Task: estimate the r2SCAN result for the aluminum–tungsten complex (Al_Hf–W_Hf) in ordered Hf0.5Zr0.5O2 [Pc] (an ordered alloy, in its lowest form at each charge) (remark: the supercell may bias an open shell's anisotropy; not checked against measurements).
Answer: lowest eigenvalue of the elastic dipole tensor in charge state 0 (positive for lattice expansion) -14.2 eV, median of the three elastic dipole tensor eigenvalues for the defect with charge 0 (positive when the crystal tends to expand) -11.3 eV and largest eigenvalue of the defect force-dipole tensor at charge 0 (positive when the defect expands the lattice) -1.1 eV

Q: What does transition-state theory with Eckart tunneling on ωB97M-V//ωB97X-D3(BJ) give for the gas-phase abstraction Rh(C2H4)2(acac) + NH2 → Rh(CH3C(O)CHC(CH2)O)(C2H4)2 + NH3 (acac: acetylacetonate) (remark: not checked against measurements)?
A: The log₁₀ of the second-order rate constant (cm³ molecule⁻¹ s⁻¹) in the infinite-pressure limit at 100 °C is -16.4, the log₁₀ of the second-order rate constant (cm³ molecule⁻¹ s⁻¹) in the infinite-pressure limit at 200 °C is -15.8, the log₁₀ of the second-order rate constant (cm³ molecule⁻¹ s⁻¹) in the infinite-pressure limit at 300 °C is -15.4 and the log₁₀ of the second-order rate constant (cm³ molecule⁻¹ s⁻¹) in the infinite-pressure limit at 400 °C is -15.0.